Within r2SCAN, MgAl2Se4 (R-3m) is found to have an electronic permittivity by r2SCAN of 5.25.
Tl3BO3 (P63/m) was studied in r2SCAN, where its electronic permittivity by r2SCAN equals 5.71.
Within r2SCAN, BaZnOS (#63) is found to have an electronic permittivity by r2SCAN of 4.76.
Within r2SCAN, Sr2ScO3Cl (#129) is found to have an electronic permittivity by r2SCAN of 3.57.
Within r2SCAN, NaNbWO6 (#146) is found to have an electronic permittivity by r2SCAN of 3.67.
Within r2SCAN, CsLiHg2Br6 (#2) is found to have an electronic permittivity by r2SCAN of 3.87.
In experiments on MgF2 (P42/mnm), the electronic permittivity is 1.9 (rutile). rutile MgF2 (#136) was studied in r2SCAN, where its electronic permittivity by r2SCAN equals 1.95.
3R-Lu2CCl2 was studied in r2SCAN, where its electronic permittivity by r2SCAN equals 6.50.
Li3Cu3V2O8 (#6) was studied in r2SCAN, where its electronic permittivity by r2SCAN equals 6.18.
Within r2SCAN, CsHSO4 (#1) is found to have an electronic permittivity by r2SCAN of 2.27.
Within r2SCAN, LiScBr4 (P2) is found to have an electronic permittivity by r2SCAN of 3.78.
Na3Y2GaO6 (#12) was studied in r2SCAN, where its electronic permittivity by r2SCAN equals 3.41.
Within r2SCAN, NaAuS4O14 (#14) is found to have an electronic permittivity by r2SCAN of 2.55.
Tl4BaSBr4 (#87) was studied in r2SCAN, where its electronic permittivity by r2SCAN equals 4.51.
Cu2MoSe4 (#121) was studied in r2SCAN, where its electronic permittivity by r2SCAN equals 8.24.
Within r2SCAN, Na3TlCl4 (#221) is found to have an electronic permittivity by r2SCAN of 3.11.